Simulation summary

tetragonal InBN2 [P-4m2, No. 115]; PET-OMAD-S (machine-learned potential); energy of formation: -0.1 eV/atom
rhombohedral TaAlC2 [R-3m, No. 166]; PBEsol; energy of formation: -0.2 eV/atom
Cr3Si-type PtTi3; r2SCAN (remark: doubtful: it includes the strain energy of another functional's geometry); energy of formation: -0.7 eV/atom
TaVN2 [Imm2]; WC (remark: doubtful: it includes the strain energy of another functional's geometry); energy of formation: -1.3 eV/atom